When the Ag_Al^{0} defect in Al4AgNiCo2 (space group Cmmm, orthorhombic) (32-atom supercell, elemental reference states) is calculated with r2SCAN+rVV10, the formation energy is 1.6 eV.
When the S_i^{0} defect in Sc6Se5S (space group C2/m, monoclinic) (36-atom supercell, elemental reference states) is calculated with r2SCAN, the formation energy is 1.9 eV.
We ran MACE-MPA-0 (machine-learned potential) on the V_Ta^{0} defect in Al3Ru6Ta2Ti (space group P-3m1, trigonal) (36-atom supercell, elemental reference states) and found that its formation energy is 4.5 eV.
When the V_Te^{0} defect (next to 2 Pb and 4 Sn) in SnPbSTe (space group P-1, triclinic) (32-atom supercell, elemental reference states) is calculated with SOGGA (remark: doubtful: it includes the strain energy of another functional's geometry), the formation energy is 2.1 eV.
We ran PBEsol on the V_Fe^{0} defect (site 2 of 6) in CoFe14Mn (space group Cmmm, orthorhombic) (32-atom supercell, elemental reference states) and found that its formation energy is 2.4 eV.
When the V_W^{0} defect in WTaS2Se2 (space group R3m, rhombohedral) (24-atom supercell, elemental reference states) is calculated with r2SCAN+rVV10, the formation energy is 5.3 eV.
When a neutral Se vacancy in AgCd2AlSe4 (space group I-42m) (32-atom cell, from the pure elements) is calculated with PBEsol, the formation energy is 2.6 eV.
When the H_i^{0} defect in AuPd6Fe2 (space group Fmmm, orthorhombic) (27-atom supercell, elemental reference states) is calculated with r2SCAN+rVV10 (remark: doubtful: it includes the strain energy of another functional's geometry), the formation energy is 0.1 eV.
We ran rev-vdW-DF2 on a neutral Li interstitial in MoTiTe4 (space group P-6m2) (24-atom cell, from the pure elements) and found that its formation energy is -1.0 eV.
We ran PET-OMAD-S (machine-learned potential) on the Rh_i^{0} defect in Al12RhRu (space group Amm2, orthorhombic) (28-atom supercell, elemental reference states) and found that its formation energy is -1.3 eV.
We ran MACE-MPA-0 (machine-learned potential) on the V_La^{0} defect (next to 1 Cu, 3 La and 12 Pd) in CuPd8La3 (space group Cm, monoclinic) (36-atom supercell, elemental reference states) and found that its formation energy is 2.1 eV.
When the Cu_Pt^{0} defect in AlCu2Pt (space group P4/mmm, tetragonal) (32-atom supercell, elemental reference states) is calculated with r2SCAN, the formation energy is 1.4 eV.